Within HISS, the In interstitial at the a-SiO<sub>2</sub>/a-InGaZnO<sub>4</sub> interface, structural model 2 (on the a-SiO<sub>2</sub> side, 0.6 Å from interface 1, bonds to O: 6 at charge +3, 6 at charge +1) (remark: one site in one model; shallow levels aren't counted; includes a wider rearrangement of the stack) is found to have an equilibrium trap charge state with E<sub>F</sub> at E<sub>v</sub> of a-InGaZnO<sub>4</sub> of 3 e and an equilibrium charge state at E<sub>F</sub> = E<sub>C</sub> in a-InGaZnO<sub>4</sub> of 1 e.